PET-OMat-S (machine-learned potential) run on YSH (P63/mmc) finished: lowest zone-center optical phonon frequency (negative if imaginary) = 120.4 cm-1
rVV10 run on HgPtCl₆ (C2/m) finished: formation enthalpy = -0.65 eV per atom